First-principles data

r2SCAN gives Co1 O4 Ti2 (space group #227) a magnetic moment of 0.14 μB per atom.